{"formula": "Sc5InN6 (scandium indium nitride)", "sg": "#12", "case": "+3% (001) biaxial strain", "xc": "DFT (PBEsol)", "volume [Å³/atom]": 11.9}